Crystal, Symmetry, System, Functional, Remark, Result
bare TiN(100) versus amorphous SiO2 with 4.1 OH per nm², -, "initial uptake of MoCl5 after the inhibitor butanethiol (100 Pa; a full layer wherever it stays), precursor at 10 Pa", transition-state theory on optB88-vdW//r2SCAN+rVV10 (no better than guessing on published processes), "r2SCAN+rVV10 missed its lab check on sticking probabilities; first steps on ideal surfaces, not a film's selectivity; one patch of a glass that a learned potential made; the limits are for a further step that takes 1 s or no time; the slab has a lower form; this approach missed its lab check on selectivity; uptake on SiO2 may be too low; uptake on TiN(100) is rough", "lower bound on log₁₀(r_TiN(100)/r_SiO₂) at 250 °C -24.0; lower bound on log₁₀(r_TiN(100)/r_SiO₂) at 400 °C -19.8; lower bound on log₁₀(r_TiN(100)/r_SiO₂) at 550 °C -18.8; upper estimate of the log10 relative uptake rate, TiN (100) versus SiO₂, at 250 °C -18.6; upper estimate of the log10 relative uptake rate, TiN (100) versus SiO₂, at 400 °C -15.4; upper estimate of the log10 relative uptake rate, TiN (100) versus SiO₂, at 550 °C -13.1"
gaseous SnCl(NMe2), -, name: chloro(dimethylamido)tin, binary-encounter-Bethe (BEB) theory on Hartree-Fock orbitals with an ωB97M-V threshold, not checked against measurements, total electron-impact ionization cross section at 70 eV 15.6 Å²; total electron-impact ionization cross section at 100 eV 14.8 Å²; total electron-impact ionization cross section at 200 eV 11.3 Å²; total electron-impact ionization cross section at 500 eV 6.47 Å²; total electron-impact ionization cross section at 1000 eV 3.88 Å²
diamond (C), -, Sn on a lattice site, HSE06 hybrid DFT, -, highest stable defect charge state 1 e; lowest stable charge state 0.00 e
sphalerite-type GaN with Sc occupying 66.7% of the cation sublattice, -, "fully relaxed, single Sc₃₂Ga₁₆N₄₈ SQS", r2SCAN+rVV10, -, Ga effective coordination number 4.0; average bond length of Ga 1.983 angstrom; Sc effective coordination number 4.0; average bond length of Sc 2.088 angstrom; N effective coordination number 3.9; average bond length of N 2.047 angstrom
gas-phase dissociation Ta(NEt)Br3 → Ta(NEt)Br2 + Br, -, -, PBE0-D3(BJ)//ωB97X-D3(BJ), not checked against measurements, bond dissociation energy D_0 4.25 eV
an interstitial O2 molecule in amorphous In-Ga-Zn oxide (In:Ga:Zn = 2:1:2), -, "at a site beside a void where it rests at charge 0 as a triplet O2 molecule, with O bonded to no metal, and O bonded to Zn at 2.44 Å, Fermi level at the conduction band minimum, against O2 gas", HISS, "a learned potential made the glass; not checked against measurements, and a related check on crystals missed; without dispersion; one site in one model", "defect formation energy, q = 0 1.09 eV"
rock-salt MgO with 1 Be for Mg in 16 formula units, -, "(111) film clamped to the lattice of NbN, space group Cm", r2SCAN+rVV10, not checked against measurements, oxygen character of the valence-band-edge states 0.98; fractional contribution of oxygen to the conduction band edge 0.50; fractional contribution of magnesium to the conduction band edge 0.46; fractional contribution of beryllium to the conduction band edge 0.05
CH₃OH adsorbate on Ru(10-15), -, -, r2SCAN+rVV10//rev-vdW-DF2, the same calculation in rev-vdW-DF2 missed its lab check on binding energies, Gibbs adsorption energy within the harmonic approximation at 200 °C and 10 Pa -0.01 eV; Gibbs adsorption energy within the harmonic approximation at 300 °C and 10 Pa 0.22 eV; Gibbs adsorption energy within the harmonic approximation at 400 °C and 10 Pa 0.45 eV
HfF₄(100) plus one HfF₄ unit, -, "reaction Hf* + 4 F* + 2 SiBr4(g) → HfF2Br2(g) + 2 SiFBr3(g) at the added Hf atom (originally bonded to 6 F), 1.52 nm² surface cell", RPBE//r2SCAN+rVV10, r2SCAN+rVV10 missed its lab check on which materials etch, energy of the overall reaction per atom removed -0.59 eV
a-Al₂O₃ (7.2 OH/nm²), -, "surface O atom (bonded to H and Al, and to Al of the adsorbate; 0.2 Å below the adsorbate-free surface's top heavy atom) beside reacted AlMe3 (split into C2H6Al (on O) and CH3 (on Al)), areal coverage of 0.90 per square nanometer", PBEsol ΔSCF on r2SCAN+rVV10 geometries, "its lab check passed, but had no case like this; one small patch, and a learned potential made the glass; the surface is metastable, as it has a lower form; other products may be lower", "O 1s BE (vs. E_vac of the adsorbate-free surface, one-point calibration to experiment) 537.86 eV; ΔEB(O 1s) relative to the substrate line 1.82 eV"
an extra O atom in amorphous W36Si14N50, -, "mean over cells, most stable site half filled in equilibrium with ideal triplet O2 gas", r2SCAN meta-GGA, not checked against measurements; a learned potential made the glass, log₁₀(p/bar) of the gas at 25 °C -132.5; log₁₀(p/bar) of the gas at 100 °C -103.9; log₁₀(p/bar) of the gas at 400 °C -53.4
isolated Ag atom on a suspended pristine 1H-WS₂ monolayer, -, where the adatom comes to rest, r2SCAN+rVV10, -, Bader charge of Ag 0.20 e; Hirshfeld magnetic moment of Ag 0.53 μ_B; net magnetic moment (spin) 1 μ_B; d_min(Ag–S) 2.77 angstrom
gas-phase ion-pair formation e⁻ + HfCpF3 → HfF3⁺ + Cp⁻ + e⁻, -, -, B2GP-PLYP-D3(BJ)//ωB97X-D3(BJ), not checked against measurements, thermochemical threshold at 0 K 10.70 eV
tetragonal (P42/nmc) Hf0.5Zr0.5O2 with N on 1.56% of the anion sites and F on 1.56% of the anion sites, -, "fully relaxed, single Hf₁₆Zr₁₆O₆₂NF SQS", r2SCAN+rVV10, not checked against measurements, "Hill average of the bulk modulus, KH 188 GPa; arithmetic mean of the Voigt and Reuss shear moduli 57 GPa"
a-SiO₂ (4.1 OH/nm²), -, "reaction O-H* + MoCl5 → O-MoCl4* + HCl at a full inhibitor layer of methanesulfonic acid (bound by MeSO3H + OH* → CH3SO3* + H2O; 3.4 per nm²), 1.45 nm² slab cell, gas phase at 10 Pa", transition-state theory on rev-vdW-DF2//r2SCAN+rVV10, not checked against measurements; a higher saddle may lie on the way; one patch of a glass that a learned potential made; the slab has a lower form; with estimated vibrations, "log10 of the site-normalized net reaction rate in s⁻¹ at 250 °C, with competing channels neglected -20.8; log10 of the site-normalized net reaction rate in s⁻¹ at 400 °C, with competing channels neglected -16.3; log10 of the site-normalized net reaction rate in s⁻¹ at 550 °C, with competing channels neglected -13.4"
gas-phase reaction ReO3(OiPr) → ReO3(OH) + propene, -, -, CCSD(T)//PBE0-D3(BJ), not checked against measurements, one-step enthalpic barrier at 298 K 189.2 kJ/mol
β-Ga2O3 (C2/m) with Ce on 2.5% of the Ga sites (9.5×10²⁰ cm⁻³), -, "periodic array of neutral dopants, site beside 6 O, at the undoped r2SCAN lattice, no spin-orbit coupling", TASK on r2SCAN geometries, "the same calculation in HSE06 missed its lab check; dopant states pin the Fermi level, so the carrier count is an estimate", a-axis optical effective mass of the pure host with the Fermi level rigidly shifted to give the same electron density 0.367 m_0; rigid-band optical effective mass of the undoped host along the b axis at the same electron density 0.356 m_0; m*_opt ⊥ ab (rigid-band model of the undoped host at the same electron density) 0.347 m_0
"H₂O on W(110) precovered with 0.5 ML O in threefold hollow sites, (2×1) cell", -, "coverage 0.88 × 10¹⁴ cm⁻², molecular state", RPBE, not checked against measurements, adsorption energy E_ads (negative = exothermic) -0.18 eV
pristine GaAs(110), -, "surface As atom (bonded to 3 Ga, and to Mo of the adsorbate; 0.3 Å below the adsorbate-free surface's top heavy atom) beside the adsorbed product of the step MoO2Cl2 → MoO2Cl* + Cl*, areal coverage of 0.74 per square nanometer", r2SCAN ΔSCF on r2SCAN+rVV10 geometries, "its lab check passed, but had no case like this; the product may have lower forms", ΔEB(As 3d5/2) relative to the substrate line 0.52 eV; initial-state contribution to the As 3d5/2 core-level shift relative to the substrate peak 0.47 eV; final-state contribution to the As 3d5/2 core-level shift relative to the substrate peak 0.05 eV
Si, -, "Al on a lattice site complexed with interstitial Co, most stable configuration of each charge state", DD-r2SCAN, -, "relaxation volume in charge state 0 7.3 Å^3; dE_f/dε for biaxial strain in the (001) plane, tension positive, q = 0 -57 meV/%; minimum ∂E_form/∂ε over orientations, uniaxial tension along [110] with lateral relaxation, charge state 0 -35 meV/%; strain derivative of the defect formation energy for uniaxial stress along [110] (tensile strain positive), charge state 0, maximum over defect orientations -18 meV/%"
Ni(CH₂CHCH₂)(CH₂CHCH)* → Ni(CH₂CHCH₂)* + CH₂CHCH* on Ni-terminated δ-Ni₂Si(100) (b < a < c), -, -, harmonic transition-state theory on r2SCAN+rVV10//rev-vdW-DF2, the same calculation in rev-vdW-DF2 missed its lab check on barriers; the saddle has no imaginary mode on a rigid slab, "log₁₀ of the forward rate constant kf (s⁻¹) at 200 °C 7.9; log₁₀ of the forward rate constant kf (s⁻¹) at 300 °C 8.7; log₁₀ of the forward rate constant kf (s⁻¹) at 400 °C 9.3; log10 of the site-normalized backward rate constant in s⁻¹ at unit coverages, 300 °C 8.2"
gaseous RhCp(CO)(py), -, name: carbonyl(cyclopentadienyl)(pyridine)rhodium, ωB97X-D3(BJ), -, Hirshfeld atomic charge of Rh 0.17 e; Hirshfeld charge on the Cp ligand -0.21 e; Hirshfeld partial charge on the carbonyl (CO) ligand -0.17 e; Hirshfeld charge on the pyridine ligand 0.20 e
the gas-phase dissociative ionization e⁻ + Mo(NtBu)2Br → Mo(NtBu)Br + NtBu⁺ (rearranged) + 2 e⁻, -, -, r2SCAN-D4//ωB97X-D3(BJ), not checked against measurements, thermochemical threshold at 0 K 10.33 eV
Cu on S's site in free-standing monolayer 2H-WS2, -, -, dielectric-dependent range-separated hybrid r2SCAN, -, lowest-energy charge state for a mid-gap Fermi level 0.00 e; most positive thermodynamically stable charge 1 e; most negative stable charge state -1 e
F⁻ attack on Si(OH)₃-Cl in water with cleavage of the Si–Cl bond, -, "microsolvated by 3 extra waters, 1 mol/L etchant, associative route", PBE0-D3(BJ)/SMD//B3LYP-D4, this method missed its lab check; the change with temperature is unreliable, decadic logarithm of the Eyring–Polanyi rate per bond in s⁻¹ at 80 °C with etchant at 1 mol dm⁻³ 6.7
monoclinic HfO₂, P2₁/c, "Si-on-Hf substitution complexed with the O self-interstitial, most stable configuration of each charge state", DD-r2SCAN, the supercell may bias an open shell's anisotropy; not checked against measurements, "lowest principal value of the elastic dipole tensor for q = +1, EF = E_VBM (positive = expansive) -9.8 eV; elastic dipole P_mid (intermediate eigenvalue, positive for outward expansion of the crystal), charge +1, EF = VBM -4.2 eV; P_max(q = +1, EF = E_VBM), largest eigenvalue of the elastic dipole tensor (positive = expansion) 12.6 eV"
a-Ta₂O₅ (4.7 OH/nm²), -, "bis(ethylcyclopentadienyl)ruthenium adsorbed on a full inhibitor layer of butanethiol (bound by BuSH + OH* → C4H9S* + H2O; 3.1 per nm²), 1.27 nm² slab cell, gas phase at 10 Pa", transition-state theory on r2SCAN+rVV10, not checked against measurements; one patch of a glass that a learned potential made; the slab has a lower form; with estimated vibrations, "log10(θ) at adsorption-desorption equilibrium for the intact molecule, 250 °C, reactions ignored -7.1"
"BH₃/NiSi(010) adsorption system, bare substrate, Pnma axes with b < a and b < c", -, "coverage 0.89 × 10¹⁴ cm⁻², molecular state", r2SCAN+rVV10, "the thin slab distorts; the surface is metastable, as it has a lower form", "Bader charge on the adsorbate (net, positive for electron loss) -0.73 e; adsorption-induced work function change -0.04 eV"
gaseous GeO(OH)2, -, name: dihydroxooxogermanium, r2SCAN-D4//ωB97X-D3(BJ), not checked against measurements, IP_vert 10.50 eV; adiabatic ionisation potential (AIP) 10.14 eV; vertical EA 0.41 eV; adiabatic electron affinity 1.54 eV; E(neutral) − E(anion) at the anion's equilibrium geometry 2.72 eV
bare RuAl(110), -, "Al atom (bonded to 3 Cl, and to 2 Ru and Al of the surface) of intact adsorbed AlCl3, coverage 1.00 per nm²", RPBE ΔSCF on r2SCAN+rVV10 geometries, "not checked against measurements; at best metastable, as a reacted form is lower", shift in Al 2p3/2 core ionisation energy (binding energy plus adsorbate-free surface work function) relative to aluminum attached to 3 Cl in AlCl₃ gas -3.94 eV
reaction B2* → 2 B* on Al-terminated Al₃Ta(110), -, -, r2SCAN+rVV10//rev-vdW-DF2, the same calculation in rev-vdW-DF2 missed its lab check, activation energy from the adsorbed reactant 2.34 eV
the reaction Rh(acac)(cod)(g) + 53/2 N2O(g) → Rh(s) + 13 CO2(g) + 7 H2(g) + 53/2 N2(g) + 5/2 H2O(g), -, "acac: acetylacetonate, cod: 1,5-cyclooctadiene", CCSD(T) with measured sublimation enthalpies, -, reaction enthalpy at 298 K -79.88 eV